DFT results

1. Al3Zr (I4/mmm), free-standing 5.38 nm thick (001) film, D023 structure, 37 atomic layers, both faces Al-terminated and cut 2.14 Å above the next Al/Zr layer, 300 K, current along [010], by projection on atomic spheres: DFT-r2SCAN relative surface-state contribution to the ballistic conductance (states with over 75% weight within 5 Å of the surface) 7 %